DFT results

OH-terminated α-cristobalite SiO₂(101) bearing 4.9 single Si–OH groups per square nanometer, surface O atom (bonded to Si; accepting 2 H bonds from O; 0.4 Å below the adsorbate-free surface's top heavy atom) beside reacted 1,3-dimethylimidazol-2-ylidene (turned into C5H9N2 (with H from the slab, with no bond to the surface)), coverage 0.61 per nm² by r2SCAN+rVV10 (remark: other products may be lower) => bond length O-Si 1.58 Å, shortest hydrogen-bond length from H to its acceptor (accepted from O) 1.97 Å